First-principles data

Compound & Space group & Functional & Lowest Γ-point phonon frequency excluding acoustic modes (imaginary reported as negative) [1/cm] \\
\hline
RbInAsH & #156 & optPBE-vdW & 67.06 \\